Calculated properties

We ran LDA (VWN) on BiLiCs2Br6 [No. 225] (+1% uniaxial strain along [111]) and found that its theoretical band gap is 2.78 eV.

When NbScSi2 [No. 26] (-0.5% biaxial strain in the (001) plane) is calculated with PW91, the theoretical band gap is 0.00 eV.

We ran r2SCAN on cubic perovskite RbMgF3 [Pm-3m] and found that its theoretical band gap is 8.34 eV.

We ran HSE06@PBE on Cs2CaSnBr6 [P4/mmm] (at 2 GPa) and found that its theoretical band gap is 1.39 eV.